{"formula": "AgZn2GaO4", "sg": "Ama2", "xc": "DFT (PBEsol)", "remark": "doubtful: it relaxed to a cell whose proportions differ from the given one's by over 8%", "configurational energy (I4̄2m ordering taken as zero) [meV atom⁻¹]": 41.00}
{"formula": "Cu2GaAlS4", "sg": "C2", "xc": "WC", "remark": "doubtful: it includes the strain energy of another functional's geometry", "configurational energy (I4̄2m ordering taken as zero) [meV atom⁻¹]": -8.374}